Simulation summary

With r2SCAN, we obtain for PrCu2B2 (Fmmm) a magnetic moment per atom of 0.38 μB per atom.
Calculations on PtNO2F6 (Cmmm) (at 2 GPa) with rVV10 yield a magnetic moment per atom of 0.10 μB per atom.
Calculations on tetragonal Fr<sub>2</sub>RhF<sub>5</sub> (#123) ((001) biaxial strain, ε = -1%) with HSE06 yield a magnetic moment per atom of 0.00 μB per atom.
Calculations on rhombohedral LaFeO<sub>3</sub> (7.5 GPa) with HISS yield a magnetic moment per atom of 1.00 μB per atom. Experiment gives LaFeO3 (orthorhombic perovskite, Pnma) at ambient pressure a saturation moment per atom of 0.0088 μB (single crystal, in a saturating field, weak ferromagnetic moment of canted antiferromagnet).
Calculations on V3Mo3Au2 (R32) with optB88-vdW yield a magnetic moment per atom of 0.19 μB per atom.
With PBEsol, we obtain for tetragonal TmBi<sub>2</sub>O<sub>4</sub>Br (#123) a magnetic moment per atom of 0.25 μB per atom.
Calculations on Fe3N2 (I4/mmm) with PBEsol (remark: not the ground state) yield a magnetic moment per atom of 0.00 μB per atom.
Calculations on trigonal BaFe<sub>2</sub>O<sub>6</sub> (#162) with PBEsol (remark: not the ground state) yield a magnetic moment per atom of 0.66 μB per atom.